DFT results

According to DFT-r2SCAN, the orthorhombic MgB6H5(011) surface (No. 74) has a surface energy γ of 0.2 J/m².

According to DFT-r2SCAN, the tetragonal GaMn2ScGe(105) surface (No. 107) has a surface energy γ of 1.3 J/m².

At the r²SCAN+rVV10 level, monoclinic Sn2Sb2Te5 (No. 12) shows an average volume per atom of 33 Å³ per atom.

At the DFT-r2SCAN level, the (100) surface of CeTaN3 (Pnma) shows an ionization potential (IP) of 5.2 eV.

According to DFT-r2SCAN, monoclinic Co2MnSi2 (No. 12) has a heat of formation of -0.2 eV per atom.

At the DFT-r2SCAN level, orthorhombic TcCaO3 (No. 62) shows a heat of formation of -2.4 eV per atom.

Experiment gives S (Fddd) a Young's modulus of 19.5 GPa. Experiment gives S (amorphous, glassy) a shear modulus of 2.1 GPa (273 K). At the r²SCAN+D4 level, rhombohedral S (No. 148) shows a G of 8 GPa and an E of 20 GPa.

According to DFT-r2SCAN, Ruddlesden-Popper TiSr2O4 (No. 139) has a total magnetic moment per atom of 0.0 μ_B/atom.

According to the learned potential PET-MAD, at its own relaxed structure and not DFT's, triclinic LaO2 (No. 1) has a volume after relaxation with a machine learning potential of 16.60 Å³ per atom, a MLIP formation energy (MLIP-relaxed structures) of -3.056 eV per atom and a ML-potential decomposition energy (negative if stable, all structures relaxed with the same potential) of 108 meV/atom.

According to DFT-r2SCAN, tetragonal WSc2 (No. 140) has a heat of formation of 0.3 eV per atom.

According to DFT-r2SCAN, rhombohedral FeSrBa2N3 (No. 148) has a largest site-resolved magnetic moment of 1.59 Bohr magnetons, a magnetization of 0.00 T and an E(lowest non-FM order) − E(FM) of -36 meV per magnetic atom.

According to DFT-r2SCAN, Ti2TaVN6 (P-4m2) has an average volume per atom of 11 Å³ per atom.

At the DFT-r2SCAN level, orthorhombic Mn2KH5 (No. 65) shows a theoretical band gap of 0.0 eV.

At the DFT-r2SCAN level, tetragonal HgBaKSb (No. 129) shows an average volume per atom of 37 Å³ per atom.

According to DFT-r2SCAN, trigonal Tl4O4C (No. 164) has a density ρ of 6.83 g/cc, an energy relative to competing phases of 179 meV/atom and an E_coh per atom of 3.89 eV per atom.

At the r²SCAN+rVV10 level, cubic PdFe2S4 (No. 227) shows a heat of formation of -0.4 eV per atom.

According to r²SCAN+rVV10, InSi2Sb (Cc) has a theoretical minimum vertical gap between the valence and conduction bands of 0.38 eV.

At the r²SCAN+DMFT at 600 K with a fixed double counting level, monoclinic RuFeY5 (No. 9) (double counting: fixed, bands: r2scan, kelvin: 600) shows a share of the density of states projected onto magnetic ions at the poorer gap edge in dynamical mean-field theory (0 if there is no gap or a wide band sets it) of 0.00 %.

According to DFT-r2SCAN, orthorhombic Ti8Si (No. 65) (remark: the magnetic order is undecided) has a largest site-resolved magnetic moment of 0.88 Bohr magnetons, a magnetization of 0.02 T and an abs((N_↑ − N_↓)/(N_↑ + N_↓)) at E_F of 26 %.

At the DFT-r2SCAN level, orthorhombic Au2Ta2Ge (No. 63) shows an average volume per atom of 17 Å³ per atom.

At the r²SCAN+rVV10 level, tetragonal Fe8BaK7Se8S8 (No. 115) shows a largest site-resolved magnetic moment of 3.38 Bohr magnetons, a magnetization of 0.00 T, an abs((N_↑ − N_↓)/(N_↑ + N_↓)) at E_F of 0.00 % and an E(lowest non-FM order) − E(FM) of -378 meV per magnetic atom.

According to r²SCAN+U+rVV10, monoclinic Fe6O11H4 (No. 5) has a theoretical band gap of 2.3 eV.

According to DFT-r2SCAN, orthorhombic In2Cu (No. 62) (treated as non-magnetic) has a heat of formation of 0.0 eV per atom.

According to DFT-PBEsol, La2BeGeSiB (P63mc) has a bulk modulus B_0 of 99 GPa.

At the r²SCAN+U level, triclinic MnCo3F12 (No. 2) shows a heat of formation of -2.3 eV per atom.

At the r²SCAN+rVV10 level, monoclinic VBi2Te5 (No. 6) shows an average volume per atom of 32 Å³ per atom.

According to DFT-r2SCAN, tetragonal CaB2H8 (No. 118) has a theoretical band gap of 6.2 eV.

According to DFT-r2SCAN, the tetragonal AlTc2(001) surface (No. 139) has a surface energy γ of 2.8 J/m².

At the r²SCAN+rVV10 level, the trigonal ReSnCl6(0001) surface (No. 163) shows an ionization potential (IP) of 6.2 eV.

At the DFT-r2SCAN level, orthorhombic Pd3Co2Fe (No. 65) shows a G of 75 GPa and an E of 198 GPa.

At the the relaxation of a second structure type (r²SCAN) level, wurtzite MgSe (No. 186) shows a theoretical KS band gap in the NaCl structure of 2.47 eV.

According to DFT-r2SCAN, orthorhombic Mn2B (No. 63) has a total magnetic moment per atom of 0.0 μ_B/atom.